## Co solute at the (10-13)[1-210] symmetrical tilt grain boundary in hcp Ru, substituted for the most compressed Ru atom, one solute atom per 0.67 nm² of grain boundary
r²SCAN results
remark: this method missed its lab check
segregation energy from a substitutional site in bulk Ru (negative if bound): -0.32 eV